Calculated properties

MgPd3Zn3 [R-3m]
functional: DFT-r2SCAN
orbital-resolved DOS at EF for Pd 4d (eV⁻¹ per Pd atom): 0.18
orbital-resolved DOS at EF for Zn 3d (eV⁻¹ per Zn atom): 0.006

Pb5SeS4 [C2/m]
functional: r2SCAN+rVV10
volume: 26.8 Å^3/atom

Zn₂Y₂GeSi [Pmmn]
functional: DFT-r2SCAN
principal component of the electric field gradient at the silicon site: -0.21 ×10²¹ V/m²
electric field gradient asymmetry η at the silicon nucleus: 0.48

Bi₂Ag₂CaSr [P3m1]
functional: r2SCAN+rVV10
volume: 27.5 Å^3/atom

Rb2AgHg [P21/m]
functional: DFT-r2SCAN
hyperbolic bandwidth: 0.22 eV
average interband dielectric loss factor ε″ over the 800–2500 nm band: 6.5

Cu₄Nb₅Ge₄ [I4/m]
functional: DFT-r2SCAN
average Bader volume of Nb: 15.6 Å3
average Bader volume of Cu: 12.2 Å3
average Bader volume of Ge: 17.1 Å3

AuCoZr₂ [Amm2]
functional: DFT-r2SCAN
E_f: -0.39 eV atom⁻¹

NiLa₂Se [Cmcm]
functional: r2SCAN+rVV10
L* (CIELAB colour): 73
a* coordinate in CIELAB color space: 0.00
CIELAB yellow-blue coordinate b*: 6
C*ab: 6

Ti₃NiEu₄O₁₂ [P1̄]
functional: DFT-HSE06
largest absolute integrated magnetization in any Eu atomic sphere: 6.34 μB
largest absolute integrated magnetization in any Ni atomic sphere: 1.70 μB

PbSrBa₂Se₄ [P2/m]
functional: r2SCAN+rVV10
E_f: -1.95 eV atom⁻¹

SrSc2Pd9 [R-3m]
functional: DFT-r2SCAN
plasma frequency ωp: 3.16 eV
square root of the mean-square Fermi velocity: 3.02 ×10⁵ m/s
product of resistivity and mean free path: 16.7 ×10⁻¹⁶ Ω m²
smallest principal plasma frequency: 2.34 eV
highest plasma frequency ωp in any direction: 3.50 eV
figure of merit ρλ along the optimal transport axis: 14.3 ×10⁻¹⁶ Ω m²

Ti₃MnS₆ [R3̄]
functional: DFT-r2SCAN
shear elastic modulus: 44.2 GPa
Young's modulus E: 105 GPa
Poisson's ratio σ: 0.19
mass density: 3.54 g/cm3
bulk modulus (K): 55.2 GPa
universal anisotropy index A^U: 0.37

Cs2RbCaF6 [Fm-3m]
functional: DFT-r2SCAN
computed Eg: 0.00 eV

K₃HoP₂O₈ [P2₁/m]
functional: DFT-r2SCAN
volume: 13.8 Å^3/atom

C₂₂H₁₈CuEr₂N₂O₁₈ [P1̄]
functional: r2SCAN+rVV10
hole DOS mass mdh: 7.1 m₀
NV (300 K): 4.8e+20 cm⁻³
splitting between the top valence band and the next same-spin band: 0.69 eV
absolute energy difference between the majority- and minority-spin VBMs: 0.31 eV

C₂₄H₁₆HgMn₂N₄S₆Sb₂ [P1̄]
functional: r2SCAN+rVV10
average Bader volume of S: 30.7 Å3

Sn₃Pd₅Mn [P6₃/mcm]
functional: DFT-r2SCAN
plasma frequency ωp: 4.10 eV
square root of the mean-square Fermi velocity: 6.34 ×10⁵ m/s
product of resistivity and mean free path: 19.8 ×10⁻¹⁶ Ω m²
smallest principal plasma frequency: 3.90 eV
highest plasma frequency ωp in any direction: 4.47 eV
figure of merit ρλ along the optimal transport axis: 15.3 ×10⁻¹⁶ Ω m²

Co₄YLaB₄ [P4/mmm]
functional: DFT-r2SCAN
11 component of the elastic stiffness tensor in Voigt notation: 325 GPa
12 component of the elastic stiffness tensor in Voigt notation: 98.6 GPa
13 component of the elastic stiffness tensor in Voigt notation: 79.1 GPa
33 component of the elastic stiffness tensor in Voigt notation: 202 GPa
44 component of the elastic stiffness tensor in Voigt notation: 80.9 GPa
66 component of the elastic stiffness tensor in Voigt notation: 149 GPa

Ba2Sn2As2P [C2/m]
functional: r2SCAN+rVV10
orbital-resolved DOS at EF for Ba 5d (eV⁻¹ per Ba atom): 0.067
orbital-resolved DOS at EF for Sn 5s (eV⁻¹ per Sn atom): 0.082
orbital-resolved DOS at EF for Sn 5p (eV⁻¹ per Sn atom): 0.10
orbital-resolved DOS at EF for As 4s (eV⁻¹ per As atom): 0.003
orbital-resolved DOS at EF for As 4p (eV⁻¹ per As atom): 0.20
orbital-resolved DOS at EF for P 3p (eV⁻¹ per P atom): 0.21

Ga₅Ni₃Ca₂ [Ibam]
functional: DFT-r2SCAN
orbital-resolved DOS at EF for Ca 3d (eV⁻¹ per Ca atom): 0.33
orbital-resolved DOS at EF for Ni 3d (eV⁻¹ per Ni atom): 0.47
orbital-resolved DOS at EF for Ga 4s (eV⁻¹ per Ga atom): 0.043
orbital-resolved DOS at EF for Ga 4p (eV⁻¹ per Ga atom): 0.35

Sn₂ZnCdAs₄ [I4̄]
functional: r2SCAN+rVV10
average net Bader charge per Cd atom: 0.54 e
average net Bader charge per Zn atom: 0.59 e
average net Bader charge per Sn atom: 0.83 e
average net Bader charge per As atom: -0.70 e

MgCa₂SbN [P4/mmm]
functional: DFT-r2SCAN
ratio of bulk to shear moduli (K/G): 1.20
longitudinal speed of sound: 6.10 km/s
S-wave velocity VS: 3.83 km/s
mean sound speed: 4.22 km/s
T_Debye: 458 K
minimum phonon thermal conductivity: 1.0 W m⁻¹ K⁻¹

Pd₄Cr [I4/m]
functional: DFT-r2SCAN
worst-axis ρ0λ: 11.9 ×10⁻¹⁶ Ω m²

GaRu₃Nb₂ [Cmmm]
functional: DFT-r2SCAN
plasma frequency ωp: 3.47 eV
square root of the mean-square Fermi velocity: 3.29 ×10⁵ m/s
product of resistivity and mean free path: 15.2 ×10⁻¹⁶ Ω m²
smallest principal plasma frequency: 1.72 eV
highest plasma frequency ωp in any direction: 4.51 eV
figure of merit ρλ along the optimal transport axis: 9.12 ×10⁻¹⁶ Ω m²